1. monoclinic Hf2ZrTiN4 (hafnium zirconium titanium nitride) (C2/m, #12), -3% equibiaxial strain in (100): DFT-PBEsol volume 10.6 Å³/atom
2. Pb6S2SeTe3 (C2/m): GW (G₀W₀@HSE06) computed band gap 1.08 eV
3. orthorhombic Pd-Ag-Sn compound Pd2Ag2Sn3 (Amm2, #38): PET-OMat-S (machine-learned potential) bulk modulus 66 GPa
4. trigonal SnGeTe3 (P-31m, #162): rVV10 volume 32.6 Å³/atom
5. hexagonal Y-Ni-Mn-Al compound Y3Ni2MnAl3 (P-62m, #189), -0.75% equibiaxial strain in (0001): PBEsol+DMFT largest lasting moment of a d shell in the paramagnet 2.717 μB, largest instantaneous moment of a d shell 3.047 μB
6. tetragonal Ni-Ga compound Ni3Ga (I4/mmm, #139): DFT-r2SCAN density of states within about 0.2 eV of the Fermi level 1.304 states/eV per atom, mean Fermi velocity 1.822 10⁵ m/s, shear modulus (Hill average) 69.91 GPa, Young's modulus (Hill average) 188.4 GPa, elastic constant C11 281.3 GPa, elastic constant C12 139.7 GPa
7. orthorhombic Mn-Fe-Pt-Ni compound MnFe3PtNi3 (Imm2, #44): PET-OMat-S (machine-learned potential) lowest optical phonon at the zone centre (negative if imaginary) 113.3 cm⁻¹
8. Rb3NbO8 (I-42m): TASK computed band gap 3.84 eV
9. tetragonal Ga2PdCo2IrMn2 (P-4m2, #115), -1.2% equibiaxial strain in (001): BEEF-vdW density of states within about 0.2 eV of the Fermi level 0.334 states/eV per atom, spin polarisation near the Fermi level 66.86 %, largest spin moment on one atom 3.302 μB
10. rhombohedral NaUN4 (sodium uranium nitride) (R-3m, #166): DFT-HSE06 volume 13.2 Å³/atom
11. tetragonal Sr4SnS5 (strontium tin sulfide) (I4/m, #87): DFT-HSE06 energy of formation -1.90 eV/atom
12. rhombohedral Cd2BiCl (cadmium bismuth chloride) (R3m, #160): DFT-PBEsol lowest optical phonon at the zone centre (negative if imaginary) 15.32 cm⁻¹